1. tetragonal B₂CCo₂NY₂ [P4mm]: DFT (r2SCAN) ΔE_f -0.80 eV/atom
2. hexagonal calcium zinc phosphide (Ca₃Zn₄P₂) [P6̄2m]: DFT (r2SCAN) ΔE_f -0.73 eV/atom
3. BaCaSn4 [F-43m]: DFT (r2SCAN) ΔE_f -0.45 eV/atom
4. Ba4HfP4 [P-43n]: r2SCAN+rVV10 ΔE_f -1.33 eV/atom
5. tetragonal thorium bismuth antimonide (ThBiSb) [P4/nmm]: r2SCAN+rVV10 ΔE_f -0.84 eV/atom
6. orthorhombic magnesium cobalt oxide (Mg₃Co₂O₇) [Cmc2₁]: r2SCAN+U ΔE_f -1.92 eV/atom
7. orthorhombic rubidium radium chloride (Rb₄RaCl₆) [Cmcm]: r2SCAN+rVV10 ΔE_f -2.43 eV/atom
8. monoclinic potassium iron molybdenum oxide (KFeMo₂O₈) [C2/c]: r2SCAN+U ΔE_f -1.98 eV/atom
9. CaNiPdAl5 [Imm2]: DFT (r2SCAN) ΔE_f -0.57 eV/atom
10. trigonal cesium lithium uranium bromide (CsLiUBr₆) [P3̄1c]: r2SCAN+U ΔE_f -1.77 eV/atom
11. Ag3NbF8 [C222]: r2SCAN+rVV10 ΔE_f -2.16 eV/atom
12. hexagonal Ca-La-Ni-Sn compound CaLaNi₄Sn₂ [P6̄m2]: DFT (r2SCAN) ΔE_f -0.40 eV/atom
13. orthorhombic CaKO₄P [Pnma]: DFT (r2SCAN) ΔE_f -2.88 eV/atom
14. monoclinic lithium magnesium uranium telluride (Li₂MgUTe₄) [P2/m]: r2SCAN+rVV10 ΔE_f -1.05 eV/atom
15. tetragonal Ca-Rh-Zn compound CaRh₂Zn₉ [I4₁/amd]: DFT (r2SCAN) ΔE_f -0.34 eV/atom
16. orthorhombic cesium chromium sulfide (Cs₃CrS₃) [Cmce]: r2SCAN+rVV10 ΔE_f -1.25 eV/atom
17. Bi2CuMnS5 [Cmc21]: DFT (r2SCAN) ΔE_f -0.49 eV/atom
18. La2Zn5Sn [Cmcm]: DFT (r2SCAN) ΔE_f -0.52 eV/atom
19. monoclinic Co-Zn-Ga compound Co₄ZnGa₁₁ [P2/m]: DFT (r2SCAN) ΔE_f -0.19 eV/atom
20. monoclinic potassium silver plutonium sulfide (KAgPuS₃) [P2₁/m]: r2SCAN+rVV10 ΔE_f -1.36 eV/atom
21. Ba2Co5P4 [C2/m]: DFT (r2SCAN) ΔE_f -0.72 eV/atom
22. triclinic Ni-Ir-Cu compound Ni₂Ir₂Cu [P1̄]: DFT (r2SCAN) ΔE_f 0.04 eV/atom
23. orthorhombic Y-Rh-In compound Y₃Rh₄In₄ [Immm]: DFT (r2SCAN) ΔE_f -0.69 eV/atom
24. tetragonal Rh-Pd-Cu compound RhPd₂Cu₅ [I4/mmm]: DFT (r2SCAN) ΔE_f -0.03 eV/atom